Computed values

[r2SCAN] Ru (P63/mmc), ordered alloy with W on 1 of 16 Ru sites, neutral Ru15W cell of symmetry P-6m2, in tension along [0001], other stresses relaxed (remark: not checked against measurements; earlier instabilities weren't tested; the pure host has one before its peak; too small to tell from the k-mesh's error): change in ideal tensile strength relative to the pure host = 1.8 %
[PBE0-D3(BJ)/SMD//B3LYP-D4] Si-N bond-breaking reaction in wet etching of silicon nitride (modeled as a SiF₃-NHSiH₃ cluster) by aqueous HF₂⁻ with NH₄⁺, 3 additional explicit water molecules, 1 M preassociated etchant, associative pathway (remark: this method missed its lab check; in ωB97M-V/SMD it lies below a neighboring minimum, so is no barrier from that side): free energy of the Si–O bond-forming transition state TS3 relative to the isolated reactants at 25 °C = -1.8 kJ/mol
[PBEsol] bare Mo(110), band of the rock of CH2 bonded to C and three Mo (one mode per cell) at the reacting site before the step Et* + H* → C2H6 (earlier: C2H6 dissociates at a bond to H), 1.1 nm² cell (remark: not checked against measurements): out-of-plane IR intensity per cell = 0.0 km/mol
[PBEsol on HSE06 geometries] diamond cubic Si (Fd-3m), S on Si's site next to Se on Si's site, charge +1, spin 1/2, about C3v symmetry, nucleus: Si with 4 Si at 2.35 to 2.36 Å, 3.86 Å from the atom with the most spin, mean of 3 alike (remark: probably depends on the cell's size; sensitive to the k-mesh): spin density integrated over the atom's Voronoi cell = 0.006 electrons
[rev-vdW-DF2] amorphous InGaZnO₄ slab bearing 6.9 OH per square nanometer of surface, band of the W-F stretch of F bonded to W (mixed with the W-O stretch of OH bonded to Ga and W; skeletal bend at W bonded to five F and two O; the 3rd highest in wavenumber of 3 such; one mode per cell) at the reacting site before the step O-WF5* + H2O → O-WF4(OH)* + HF (earlier: WF6 binds at O-H and loses F as HF), cell covering 1.2 square nanometres (remark: not checked against measurements; one small patch, and a learned potential made the glass): out-of-plane IR intensity per cell = 1.5 km/mol
[HSE06] monoclinic zirconium dioxide, arsenic substituting for zirconium (As_Zr), overall spin moment 1 μB when the defect charge is -2, 0 μB when it is -3 (remark: one charge is never the lowest (negative U); the same atoms are lower as another defect; such barriers missed their lab check, and real ones can be far lower): ΔEb for electron capture, q = -2 (classical, from potential energy curves along the configuration coordinate) = 0.12 eV, ΔEb for e⁻ capture (Marcus), initial charge state -2 = 0.10 eV
[a mean-field microkinetic model on r2SCAN+rVV10//rev-vdW-DF2 (worse than guessing on published processes)] thermal Co(iPr-amd)2–SiH₂I₂ ALD of CoSi₂ onto a CoSi₂(110) slab terminated by both Co and Si, doses: 10 Pa for 2 s then 100 Pa for 10 s, with 5 s purges, iPr-amd: N,N'-diisopropylacetamidinate (remark: this model missed its lab check; the precursor already loosens a ligand as it lands; the model has no sink for the precursor's carbon, so any that stays limits growth; the precursor may be bound too weakly, as this method favours another spin; no growth of CoSi2, with solid Si3N4 favoured; that may be false, as this functional puts deposition too far uphill): net number of Co atoms deposited per unit area per cycle at 400 °C = 0.00 atoms/nm², net number of Si atoms deposited per unit area per cycle at 400 °C = 0.00 atoms/nm²
[r2SCAN+rVV10 on rev-vdW-DF2 geometries] bare Re(0001), ordered monolayer of the thiol C6H6S (R-SH → RS* + ½ H2, R = phenyl), 3.81 molecules per nm², 2 per cell (remark: not checked against measurements; a ring has leant over, and binds through its carbons): monolayer formation energy per molecule from the uncoated substrate and the vapor (negative values favorable) = -2.73 eV
[r2SCAN with a full core hole] amorphous Ga-Zn oxide (Ga:Zn = 5:1), O atom (neighbours Ga at 1.82 Å (which has 4 O), Ga at 1.84 Å (4 O), Zn at 1.99 Å (4 O)), defect-free, quenched sample 5, 1 eV broadening, energy scale calibrated to ZnO's measured peak (remark: such values missed their lab check; a learned potential made the glass): O K-edge absorption onset at a cross section of 0.25 Mb = 532.93 eV, O K-edge XAS centroid (528–548 eV) = 538.78 eV, energy of the 1st of 3 peaks in the oxygen K-edge X-ray absorption spectrum = 536.9 eV, energy of the 2nd of 3 maxima in the oxygen K-edge X-ray absorption spectrum = 541.7 eV, energy of the 3rd of 3 absorption maxima at the oxygen K edge = 545.0 eV
[binary-encounter-Bethe (BEB) theory on G0W0 levels//ωB97X-D3(BJ)] gaseous (CH2SiH3)2, name: 1,4-disilabutane (remark: not checked against measurements): electron-impact TICS at 100 eV = 13.9 Å², electron-impact TICS at 200 eV = 10.5 Å², electron-impact TICS at 500 eV = 5.90 Å², electron-impact TICS at 1000 eV = 3.51 Å²
[r2SCAN on HSE06 geometries] aluminum nitride, titanium substituting for aluminum (Ti_Al), charge 0, spin 1/2, about Cs symmetry, nucleus: N with 3 Al at 1.87 to 1.88 Å and 1 Ti at 2.06 Å, 2.06 Å from the atom with the most spin: CQ(¹⁴N) = 0.37 MHz, spin density integrated over the atom's Voronoi cell = 0.029 electrons
[detailed balance with unit sticking on optB88-vdW//rev-vdW-DF2] Cu(Me-amd) adsorbed on Al/Cu-terminated θ-CuAl2(101), Me-amd: N,N'-dimethylacetamidinate (remark: the same calculation in rev-vdW-DF2 missed its lab check on binding energies): log10 k_des (s⁻¹) at 200 °C = -30.3, log10 k_des (s⁻¹) at 300 °C = -21.7, log10 k_des (s⁻¹) at 400 °C = -15.6